Simulation summary

Hg3Li [P6_3/mmc, #194], +3.6% equibiaxial strain in (0001), other strain components zero by WC -> density of states within about 0.2 eV of the Fermi energy 0.300 states/eV per atom
BrCs2I [P4/mmm, #123], -0.5% biaxial strain parallel to (001) by PBE (remark: without LO-TO splitting) -> maximum zone-center phonon frequency (no LO-TO splitting) 74 cm-1
MoNi8V3 [C2/m, #12] by MACE-MPA-0 (machine-learned potential) -> Hill-averaged shear modulus GH 92.18 GPa, Hill-averaged Young's modulus 243.0 GPa
As4B3In [R3m, #160], under 3 GPa by PBE -> volume 16.6 Å³ per atom
PtS4W [P2/m, #10], under 0.5 GPa by vdW-DF-cx -> volume 18.1 Å³ per atom
Ta4Co7Ni [C2/m] by EAM (force field) -> Hill-averaged shear modulus GH 70.79 GPa, Hill-averaged Young's modulus 188.9 GPa, polycrystalline Poisson's ratio ν (Hill average) 0.334, longitudinal sound velocity vl (polycrystalline) 4.721 km s⁻¹, transverse wave speed cT in a polycrystalline solid 2.357 km s⁻¹, ΘD (elastic) 335.0 K
HfO4Sn [Cmmm, #65] by HSE06@PBE -> calculated band gap Eg 3.89 eV
CdMnSe2 [Cm, #8] by PBEsol (remark: doubtful) -> direction-averaged hole mass mh (harmonic mean) 0.979 m₀